Simulation summary

We ran HSE on the Ba_La defect (12-fold site) in La5Cu2Bi intermetallic (I4/mcm, #140) (1 out of 20) and found that its substitution energy E_sub is 0.45 eV.